First-principles data

Crystal & Space group & Case & Theory & Remark & Equilibrium activation enthalpy of vacancy-assisted diffusion, with its most stable site as the zero of energy [eV] \\
\hline
rhenium & P6$_3$/mmc, #194 & Zn in solid solution & r²SCAN & this method missed its lab check on differences between solutes & 4.88 \\
Ag & Fm-3m & dissolved Na & PBEsol on r²SCAN geometries & the same calculation in r2SCAN missed its lab check on differences between solutes & 1.55 \\
Cu & Fm-3m & dissolved Y & RPBE on r²SCAN geometries & the same calculation in r2SCAN missed its lab check on differences between solutes & 1.08 \\
osmium & P6$_3$/mmc, #194 & V in solid solution & PBEsol on r²SCAN geometries & the same calculation in r2SCAN missed its lab check on differences between solutes & 6.66 \\
Ta & Im-3m & dissolved Sb & RPBE on r²SCAN geometries & the same calculation in r2SCAN missed its lab check on differences between solutes & 3.43 \\
columbium & Im$\bar{3}$m, #229 & Hf in solid solution & PBEsol on r²SCAN geometries & the same calculation in r2SCAN missed its lab check on differences between solutes & 3.15 \\
wolfram & Pm$\bar{3}$n, #223 & Li in solid solution & optB86b-vdW on r²SCAN geometries & the same calculation in r2SCAN missed its lab check on differences between solutes & 5.85 \\
elemental ruthenium & P6$_3$/mmc, #194 & Ca in solid solution & optB86b-vdW on r²SCAN geometries & the same calculation in r2SCAN missed its lab check on differences between solutes & 4.36 \\
Hf & P63/mmc & dissolved Sc & r²SCAN & this method missed its lab check on differences between solutes & 3.60 \\